First-principles data

- VNiZn (space group Pmmn, orthorhombic): r²SCAN mean Bader charge (V) 0.62 e, mean Bader charge (Ni) -0.69 e, mean Bader charge (Zn) 0.07 e
- Ag2PoAt (space group P-1, triclinic): r²SCAN+rVV10 mean Bader charge (Ag) 0.15 e, mean Bader charge (Po) -0.03 e, mean Bader charge (At) -0.27 e
- Mg2NbPd3 (space group P4/mmm, tetragonal): r²SCAN mean Bader charge (Mg) 1.57 e, mean Bader charge (Nb) 1.01 e, mean Bader charge (Pd) -1.38 e
- Sr2CoTaO6 (space group C2/m, monoclinic): r²SCAN+U mean Bader charge (Sr) 1.63 e, mean Bader charge (Co) 1.59 e, mean Bader charge (Ta) 2.94 e, mean Bader charge (O) -1.30 e
- La2PdAl7 (space group P-4m2): r²SCAN mean Bader charge (La) 1.37 e, mean Bader charge (Pd) -1.94 e, mean Bader charge (Al) -0.11 e
- C24H24CoN6O4 (space group P-1, triclinic): r²SCAN+rVV10 mean Bader charge (N) -0.97 e, mean Bader charge (H) 0.06 e, mean Bader charge (Co) 1.47 e, mean Bader charge (C) 0.33 e, mean Bader charge (O) -1.27 e
- YAu6In (space group C2/m, monoclinic): r²SCAN mean Bader charge (Y) 1.85 e, mean Bader charge (Au) -0.45 e, mean Bader charge (In) 0.87 e
- Ca6Si2NH (space group P21/c, monoclinic): r²SCAN mean Bader charge (Ca) 1.33 e, mean Bader charge (Si) -2.57 e, mean Bader charge (N) -2.02 e, mean Bader charge (H) -0.85 e
- TaNbW (space group C2/m): r²SCAN mean Bader charge (Ta) 0.35 e, mean Bader charge (Nb) 0.43 e, mean Bader charge (W) -0.78 e
- Cs2CdGe (space group Cmcm, orthorhombic): r²SCAN mean Bader charge (Cs) 0.67 e, mean Bader charge (Cd) -0.23 e, mean Bader charge (Ge) -1.10 e
- AgAl4 (space group Immm): r²SCAN mean Bader charge (Ag) -0.87 e, mean Bader charge (Al) 0.22 e
- La2ScIn (space group P21/m, monoclinic): r²SCAN mean Bader charge (La) 0.57 e, mean Bader charge (Sc) 0.75 e, mean Bader charge (In) -1.90 e